First-principles data

Within PBE, a neutral Na vacancy in Na2CaOF2 [P4/mmm] (24-atom cell) (remark: doubtful) is found to have a net magnetic moment of the simulation cell (spin only) of 1 μB.
Within r2SCAN, hexagonal Nb<sub>4</sub>C<sub>2</sub>PS [P-6m2] ((0001) biaxial strain, ε<sub>∥</sub> = +2.4%) is found to have a density of states N(E) averaged over approximately E<sub>F</sub> ± 0.4 eV of 0.364 states/eV per atom.
Within WC, Mg substituting for In in PtIn2 [Fm-3m] (25% Mg) is found to have a density of states N(E) averaged over approximately E<sub>F</sub> ± 0.4 eV of 0.402 states/eV per atom.
Within PET-OMat-S (machine-learned potential), the neutral Va<sub>Ti</sub> defect in orthorhombic BaAg<sub>2</sub>TiS<sub>4</sub> [I222] (vs. pure elements, 32 atoms/cell) is found to have a formation energy E<sub>f</sub> of 6.57 eV.
Within PBE, monoclinic ordered SnGe<sub>0.5</sub>Si<sub>5.5</sub>C [Cm] is found to have a density of states N(E) averaged over approximately E<sub>F</sub> ± 0.4 eV of 0.190 states/eV per atom and an excess enthalpy over a mechanical mixture of Cm Ge<sub>3</sub>Si<sub>11</sub>C<sub>2</sub> and Cm Sn<sub>3</sub>Si<sub>11</sub>C<sub>2</sub> of 32.75 meV per atom.
Within PET-OMat-S (machine-learned potential), the (100) surface of Ti3Cr2N5 [C2/m] (12.8 Å film) is found to have a surface energy per unit area of 2.25 J m-2.
Within LAK, a neutral Si vacancy (next to 4 C) in GeSi3C3Sn [P3m1] (32-atom cell, from the pure elements) (remark: doubtful: it includes the strain energy of another functional's geometry) is found to have a formation energy E<sub>f</sub> of 3.79 eV.
Re substituting for Mo in MoGeSi [I4mm] (1 in 9) was studied in PBEsol, where its density of states N(E) averaged over approximately E<sub>F</sub> ± 0.4 eV equals 0.191 states/eV per atom.